gallium nitride (GaN), pair made of a N self-interstitial and an Al substitutional on Ga, charge 0, spin 1/2, about C1 symmetry, nucleus: Ga with 4 N at 1.89 to 1.94 Å, 2.78 Å from the atom with the most spin; hybrid DFT (HSE06); quadrupole coupling eQVzz/h of ⁶⁹Ga: 14.8 MHz; field-gradient asymmetry η: 0.84; net spin on the atom (in its Voronoi cell): 0.019 electrons; net s spin on the atom (in its PAW sphere): 0.005 electrons; net p spin on the atom (in its PAW sphere): 0.015 electrons; net d spin on the atom (in its PAW sphere): 0.007 electrons